DFT results

Task: estimate the DFT (r2SCAN) result for Ca2B (R-3m, #166) (non-spin-polarized).
Answer: volume 29.7 Å^3/atom

Task: estimate the DFT (r2SCAN) result for Li6Au3Tl (P21/m).
Answer: current spin polarisation (positive for majority spin) 0.00 %, minimum plasma energy ħω_p over all directions 3.07 eV, largest principal plasma frequency 4.33 eV, product of bulk resistivity and electron mean free path 22.0 10⁻¹⁶ Ω m², resistivity × electron MFP, best axis 16.1 10⁻¹⁶ Ω m² and resistivity–mean free path product along the least favorable axis 28.9 10⁻¹⁶ Ω m²

Task: estimate the r2SCAN+rVV10 result for K2ZnSe2 (Ibam, #72).
Answer: mass density 3.49 g/cm3, formation energy with respect to competing phases -46 meV per atom and cohesive energy (E_coh) 3.01 eV atom⁻¹

Q: What does DFT (r2SCAN) give for Zr4ON (P-3m1, #164)?
A: The volume is 16.2 Å^3/atom.

Task: estimate the the Bethe-Salpeter equation for an X-ray absorption spectrum (on r2SCAN's bands) result for La2SeF4 (R-3m, #166) (remark: at one of F's 2 sites).
Answer: BSE-calculated cross-section σ at the first peak of the fluorine K-edge NEXAFS spectrum 0.80 Mb

Task: estimate the DFT (r2SCAN) result for Ba4UN4 (C2, #5).
Answer: modulus of rigidity 22 GPa and elastic modulus (E) 56 GPa

Task: estimate the DFT (r2SCAN) result for SrIn2As2 (P2/m, #10).
Answer: κ_ph,a (300 K, r2SCAN BTE) 2.54 W/mK, κ_L along b at room temperature (r2SCAN, phonon BTE) 3.63 W/mK, lattice thermal conductivity along [001] at room temperature obtained by solving the BTE with r2SCAN force constants 2.35 W/mK, MFP below which phonons contribute 50% of κ_lat at room temperature (r²SCAN, BTE) 37.9 nm, average LTC at room temperature excluding isotope scattering, from r2SCAN Boltzmann transport calculations 2.86 W/mK and four-phonon scattering fraction for heat-carrying modes at room temperature from the Boltzmann transport equation with r2SCAN 6.1 %

Task: estimate the DFT (r2SCAN) result for Th3IrSe2 (Immm, #71).
Answer: magnetization M 0.00 μ_B/atom

Q: What does hybrid DFT (HSE06) give for SnSi2O6 (C2/c)?
A: The calculated energy band gap is 5.26 eV.

Task: estimate the r2SCAN+rVV10 result for Cu2CdGeTe2S2 (C2).
Answer: max. principal κ_L (300 K, BTE, r2SCAN) 4.25 W/mK

Q: What does Boltzmann equation in the hybrid HSE06 give for MoO(PO4) (Cc, #9)?
A: The mode-averaged phonon linewidth normalized by frequency at room temperature with the HSE06 hybrid functional is 2.0 %.

Q: What does hybrid DFT (HSE06) give for Zn3Hf2O7 (Cmc21, #36)?
A: The calculated energy band gap is 4.34 eV.